## tetragonal RhAg₃Zn₄ (P4/mmm), (110) facet, 4.3 Å thin film
PET-MAD-S 1.6 (machine-learned potential) results
surface energy per unit area: 1.14 J/m²